Within HSE06, TiIr2 (space group Fd-3m) is found to have a lowest zone-center optical phonon frequency (negative if imaginary) of -122.8 cm⁻¹. Within HSE06, MgIr2Sn2 (space group Pmmn) is found to have a calculated energy band gap of 0.00 eV. HfZrS2Se2 (space group P1) was studied in rVV10, where its mean atomic volume equals 24.4 Å³ per atom. Within r2SCAN, Fe14CoCd (space group Cmmm) (+1.2% (001) biaxial strain) is found to have a largest Fe–ligand distance in the first coordination shell of 3.115 Å and a perpendicular strain ε_⊥ along the (001) normal of -0.927 %. Within PET-OMat-S (machine-learned potential), Co3Al2Si (space group P-3m1) is found to have a lowest zone-center optical phonon frequency (negative if imaginary) of 196.1 cm⁻¹. Within PET-OMat-S (machine-learned potential), Fe2Pt2PdNi2 (space group C2/m) is found to have a mean atomic volume of 12.8 Å³ per atom. Within PBEsol, SnPbCd6Se6Te2 (space group Pm) is found to have a DOS within ~0.4 eV of E_F of 0.145 states/eV per atom. Mg2BeCd3Te6 (space group P3m1) (-1.5% biaxial strain in the (0001) plane, other dimensions held) was studied in LDA, where its calculated direct gap E_g,dir equals 0.954 eV. Within HSE06, In2Al5Sb6As (space group R3m) (-4.5% biaxial strain in the (0001) plane) is found to have a calculated direct gap E_g,dir of 0.626 eV, a strain energy E_s of 47.98 meV/atom and an average in-plane normal stress (+ tensile, − compressive) of -6.047 GPa. delta′-dititanium nitride (uniaxial strain ε = -1.2% along [001]) was studied in rSCAN, where its DOS within ~0.2 eV of E_F equals 0.444 states/eV per atom. IrIn2BiO8 (space group Cmmm) was studied in SevenNet-l3i5 (machine-learned potential), where its mean atomic volume equals 13.2 Å³ per atom. Mn2Pd4InSn (space group R-3m) (spins ferromagnetic) was studied in LDA, where its calculated energy band gap equals 0.00 eV. Within PET-OMat-S (machine-learned potential), MgMnSi (space group P4/nmm) is found to have a mean atomic volume of 15.5 Å³ per atom. Sn3Ge3STe5 (space group Cm) was studied in HSE06, where its calculated direct gap E_g,dir equals 0.478 eV. Pb4SSeTe2 (space group Imm2) was studied in PET-OMAD-S (machine-learned potential), where its highest Γ-point phonon frequency of the simulation cell equals 195.8 cm⁻¹ and its energy relative to the P4/mmm ordering equals -15.88 meV/atom. MoCo2Al3 (space group P4/mmm) was studied in mBEEF, where its ΔH_f equals -0.49 eV per atom. Within optPBE-vdW, Cu2ZnGeTe4 (space group I-4) (+0.5% uniaxial strain along [001]) is found to have a mean atomic volume of 28.7 Å³ per atom. germanium(IV) sulfide (space group P4_2/nmc) was studied in mTASK, where its m_e* equals 0.32 mₑ. Within PBEsol, La2FeIr4Sn3 (space group P-4m2) is found to have a B_0 of 142 GPa. CdI2-type silicon disulfide (strained +6.75% in shear between [0001] and [1-100]) was studied in DD-RSH-CAM, where its calculated direct gap E_g,dir equals 3.047 eV. SrMn2Te3 (space group P-3m1) was studied in PBEsol (remark: not the ground state), where its ΔH_f equals -0.46 eV per atom. Within HSE06, V2MoO8 (space group Cmm2) (-1% (010) biaxial strain) is found to have a calculated energy band gap of 2.02 eV. Cd6S2SeTe3 (space group P3m1) (-1.6% biaxial strain in the (10-10) plane) was studied in HSE06, where its calculated energy band gap equals 0.86 eV. Within PBEsol, WPt2S4Te2 (space group C2/m) is found to have a ΔH_f of -0.21 eV per atom.